Computed values

Crystal & Space group & Method & Reflectivity for light of wavelength 450 nm [%] & Reflectivity for light of wavelength 550 nm [%] & Reflectivity for light of wavelength 633 nm [%] & Reflectivity for light of wavelength 650 nm [%] \\
\hline
Ca$_{2}$Pt$_{3}$Ge$_{5}$ & No. 72 & DFT-r2SCAN & 47 & 49 & 54 & 55 \\
Ca$_{3}$Ag$_{2}$Au$_{2}$ & No. 65 & DFT-r2SCAN & 57 & 58 & 61 & 63 \\
BaIn$_{2}$GaSn & No. 44 & DFT-r2SCAN & 62 & 59 & 58 & 57 \\
EuZrSe3 & Pnma & DFT-r2SCAN & 39 & 32 & 29 & 29 \\
Sr2Ag2Au & C2/m & DFT-r2SCAN & 55 & 56 & 55 & 56 \\
NbNi$_{2}$B$_{2}$ & No. 139 & DFT-r2SCAN & 45 & 55 & 56 & 56 \\
Ti$_{3}$Rh$_{4}$Ga & No. 51 & DFT-r2SCAN & 51 & 47 & 46 & 46 \\
DyIrGe & Pnma & DFT-r2SCAN & 41 & 42 & 41 & 43 \\
Ca$_{2}$Au$_{5}$Sn & No. 107 & DFT-r2SCAN & 70 & 72 & 71 & 70 \\
Ta$_{2}$V$_{3}$Cr & No. 166 & DFT-r2SCAN & 64 & 61 & 63 & 63 \\
Pd$_{2}$ZrSe$_{3}$ & No. 11 & r²SCAN+rVV10 & 36 & 31 & 27 & 27 \\
La$_{3}$InO$_{3}$ & No. 12 & DFT-r2SCAN & 32 & 32 & 40 & 41 \\
Ti$_{6}$SiSb$_{2}$ & No. 189 & DFT-r2SCAN & 42 & 45 & 57 & 59 \\
Sc$_{4}$HfIn$_{5}$ & No. 123 & DFT-r2SCAN & 48 & 47 & 47 & 47 \\
Mg3IrBi & Pmma & DFT-r2SCAN & 47 & 50 & 49 & 49 \\
CaPdZn$_{3}$ & No. 63 & DFT-r2SCAN & 56 & 71 & 73 & 73 \\
LaAg$_{3}$Al$_{2}$ & No. 191 & DFT-r2SCAN & 43 & 58 & 60 & 59 \\
CeMg$_{2}$Si$_{2}$ & No. 123 & DFT-r2SCAN & 51 & 51 & 48 & 49 \\
B2 RhZn & - & DFT-r2SCAN & 50 & 45 & 43 & 45 \\
ordered Ba$_{0.5}$Sr$_{0.5}$Pt & No. 187 & DFT-r2SCAN & 37 & 29 & 30 & 31 \\
Sc3Te & P4/mmm & DFT-r2SCAN & 38 & 37 & 39 & 40 \\
Pd$_{2}$Pt$_{2}$Au$_{3}$ & No. 12 & DFT-r2SCAN & 59 & 65 & 68 & 69 \\
Ca$_{2}$LaCu$_{2}$Al$_{7}$ & No. 166 & DFT-r2SCAN & 58 & 61 & 61 & 61 \\
CaRh$_{4}$In$_{6}$ & No. 121 & DFT-r2SCAN & 44 & 56 & 57 & 58 \\
Mg3AgZn2 & P4/mmm & DFT-r2SCAN & 88 & 83 & 86 & 86 \\
Zr$_{2}$Zn$_{3}$Al & No. 69 & DFT-r2SCAN & 41 & 47 & 49 & 49 \\
SrNi$_{6}$Cu$_{6}$ & No. 71 & DFT-r2SCAN & 52 & 55 & 58 & 59 \\
CaNi$_{3}$Si$_{2}$ & No. 12 & DFT-r2SCAN & 49 & 57 & 62 & 63 \\
Sr$_{2}$Pd$_{2}$Au & No. 71 & DFT-r2SCAN & 41 & 45 & 49 & 49 \\
cubic Laves phase YbFe$_{2}$ & - & DFT-r2SCAN & 54 & 59 & 56 & 56 \\
Ni$_{13}$Ga$_{9}$ & No. 12 & DFT-r2SCAN & 38 & 52 & 61 & 62 \\
TiNbMnFe & No. 99 & DFT-r2SCAN & 60 & 61 & 59 & 58 \\